Computed values

Compound  Symmetry  System  Theory  Remark  Result
monoclinic HfO2  P21/c  Nb on Hf's site next to Sc on Hf's site, charge -1, spin 1/2, about C1 symmetry, nucleus: Hf with 7 O at 2.05 to 2.25 Å, 3.4 Å from the atom with the most spin  r²SCAN on HSE06 geometries  -  net spin on the atom (in its Voronoi cell) 0.009 electrons
4H-silicon carbide  No. 186  N–Ti complex (N_i–Ti_Si), 4H polytype, charge 0, spin 1/2, on the quasi-cubic site of Si, about Cs symmetry, nucleus: Ti with 1 N at 1.92 Å and 4 C at 2.01 to 2.06 Å, part of the defect, 1.92 Å from the atom with the most spin  r²SCAN on HSE06 geometries  -  net spin on the atom (in its Voronoi cell) -0.009 electrons
hexagonal La2O3  P-3m1  N on O's site next to a vacancy of O, charge 0, spin 1/2, on the O site with 6 La at a mean 2.73 Å and the O site with 4 La at a mean 2.39 Å, about Cs symmetry, nucleus: La with 6 O at 2.30 to 2.74 Å, 5.66 Å from the atom with the most spin  HSE06  -  net spin on the atom (in its Voronoi cell) 0.109 electrons; net s spin on the atom (in its PAW sphere) 0.002 electrons; net p spin on the atom (in its PAW sphere) 0.008 electrons; net d spin on the atom (in its PAW sphere) 0.013 electrons; net f spin on the atom (in its PAW sphere) 0.005 electrons
HfZrO4  Pc  La on Hf's site next to W on Hf's site, polar orthorhombic phase, Hf and Zr in alternate (001) planes, charge -2, spin 3/2, about C1 symmetry, nucleus: Zr with 7 O at 2.08 to 2.22 Å, 3.43 Å from the atom with the most spin  DD-PBE0 on HSE06 geometries  -  net spin on the atom (in its Voronoi cell) 0.010 electrons
silicon  -  Te–Se complex (Te_Si–Se_Si), charge +1, spin 1/2, about C3v symmetry, nucleus: Se with 3 Si at 2.41 to 2.42 Å, part of the defect, 2.41 Å from the atom with the most spin  PBEsol on HSE06 geometries  probably depends on the cell's size; sensitive to the k-mesh  net spin on the atom (in its Voronoi cell) 0.031 electrons
germanium  -  P–vacancy pair (E center) (V_Ge–P_Ge), at the measured lattice, charge -2, spin 1/2, about Cs symmetry, nucleus: P with 3 Ge at 2.38 Å, part of the defect, 3.62 Å from the atom with the most spin  r²SCAN on HSE06 geometries  probably depends on the cell's size; sensitive to the k-mesh  net spin on the atom (in its Voronoi cell) 0.005 electrons